DFT results

Fe2 Mg1 O6 S2 Sr4 [P-4m2, No. 115] (T/K = 300) was studied in r2SCAN, where its frequency at 50% cumulative lattice thermal conductivity equals 69 cm⁻¹ and its frequency at 90% cumulative lattice thermal conductivity equals 284 cm⁻¹.